First-principles data

At the AM05 level, Ni2SeO (Fmmm) shows a heat of formation of -0.13 eV/atom.
At the r²SCAN level, Cs4TlI3Cl2 (P1) shows a heat of formation of -1.81 eV/atom.
According to PET-MAD-S 1.6 (machine-learned potential), TiCu3S4 (I-42m) has a heat of formation of -0.78 eV/atom.
At the r²SCAN level, RhCo5 (P4/mmm) shows a heat of formation of 0.00 eV/atom.
According to r²SCAN, W3NbRh2 (Fmm2) has a heat of formation of 0.09 eV/atom.
At the r²SCAN level, Cs2YScS4 (P-3m1) shows a heat of formation of -2.06 eV/atom.
At the GGA-PBEsol level, B7N4Sb3 (I-4m2) shows a heat of formation of 0.16 eV/atom.
At the GGA-PBEsol level, Cd2GeSiSb4 (I-4) shows a heat of formation of 0.07 eV/atom.
At the mBEEF level, LiLuSTe (P3m1) shows a heat of formation of -1.68 eV/atom.
According to MS-B86bl, InSnAs (F-43m) has a heat of formation of 0.21 eV/atom.
According to GGA-PBEsol, Ga5P2Sb3 (I-4m2) has a heat of formation of -0.17 eV/atom.
Experiment gives NbSi2 (P6222) a formation enthalpy of -32.1 kcal/mol, or -0.464 eV/atom (298 K). At the r²SCAN level, hexagonal NbSi2 shows a heat of formation of -0.54 eV/atom.
According to r²SCAN, Fr2BaSrF6 (Fm-3m) has a heat of formation of -3.60 eV/atom.
According to RPA@r²SCAN, SrAg2Se2 (P-3m1) has a heat of formation of -1.02 eV/atom.
According to GGA-PBEsol, Zn2N (Pnnm) has a heat of formation of 0.30 eV/atom.
At the r²SCAN level, BaPdF6 (Fm-3m) shows a heat of formation of -2.52 eV/atom.
According to TPSS, TiPtSi (F-43m) has a heat of formation of -0.87 eV/atom.
According to RPA@r²SCAN, GaAlN2 (P3m1) has a heat of formation of -1.12 eV/atom.
According to r²SCAN+D4, Ba2CuIn (Fm-3m) has a heat of formation of -0.11 eV/atom.
At the GGA-PBEsol level, WMn2 (Fd-3m) shows a heat of formation of -0.13 eV/atom.
According to LDA, TiZr2S3Se3 (P3m1) (remark: doubtful: it includes the strain energy of another functional's geometry) has a heat of formation of -1.41 eV/atom.
At the r²SCAN level, Hg3STeSe (P21) shows a heat of formation of -0.21 eV/atom.
At the r²SCAN level, WMoPtNi (Pmmm) shows a heat of formation of -0.09 eV/atom.
At the GGA-PBEsol level, Sr2Y2AgAuSe2Te4 (Amm2) shows a heat of formation of -1.31 eV/atom.